Os7Re [P-6m2, no. 187] by SG4 => N(E) within ~0.4 eV of EF 0.561 states/eV per atom, mixing energy relative to Re and Os in the P63/mmc structure -43.41 meV/atom
Mg3BN3 [P4/mmm, no. 123], +3% biaxial strain in the (001) plane by DFT (LDA) (remark: doubtful: the gap is so narrow that the bands may be crossed or inverted) => calculated smallest direct gap 0.270 eV
PbSn8Si [I-4, no. 82] by GFN1-xTB (tight binding) => bulk modulus B 59 GPa
ordered Hf0.25Zr0.75 [Pmm2, no. 25] by rVV10 (remark: doubtful: it includes the strain energy of another functional's geometry) => formation energy 0.02 eV/atom
MoN2 [Fd-3m] by rSCAN => calculated electronic band gap 0.36 eV
SnCdAs2 [P-4m2, no. 115] by DFT-r2SCAN => lowest Γ-point phonon frequency excluding acoustic modes (imaginary reported as negative) 44.48 cm^-1, orientation-averaged phonon thermal conductivity at 300 K 10.37 W m⁻¹ K⁻¹, κ_lat ⊥ c at 300 K 11.01 W m⁻¹ K⁻¹, c-axis lattice thermal conductivity at 300 K 9.077 W m⁻¹ K⁻¹, direction-averaged lattice contribution to the thermal conductivity at 300 K with every element isotopically pure 10.68 W m⁻¹ K⁻¹; vs experiment: SnCdAs2 (I-42d): thermal conductivity = 4 W/(m K) (298 K); SnCdAs2 (chalcopyrite, I-42d): thermal conductivity = 4 W/(m K) (300 K)
Ba2Eu2InGa3Al4 [I4mm] by DFT-PBEsol => volume per atom 25.7 Å³/atom
solid hydrogen peroxide (HO), at 6 GPa by DD-RSH-CAM => calculated electronic band gap 10.94 eV
Pb3HfO8 [Immm, no. 71] by r²SCAN+rVV10 (remark: doubtful: the cell and its end members may not have kept one structure) => enthalpy of mixing ΔH_mix from the P42/mnm end members PbO2 and HfO2 19.07 meV/atom
Zr3S2SeTe3 [R3, no. 146] by r²SCAN+rVV10 => N(E) within ~0.2 eV of EF 0.105 states/eV per atom, G_VRH 20.47 GPa, E_VRH 50.10 GPa, elastic constant C11 96.30 GPa, elastic constant C12 21.16 GPa, elastic constant C13 9.55 GPa
In2RuHf3 [P4/mmm, no. 123] by DFT-r2SCAN => volume per atom 20.1 Å³/atom
KLaTi2O6 [C2/m] by DFT-PBEsol (remark: doubtful) => electron effective mass m* 1.70 m_e